DFT results

Within r2SCAN meta-GGA, Pb2VO2F5 in P-1 is found to have an energy separation between the two highest valence bands of 0.14 eV.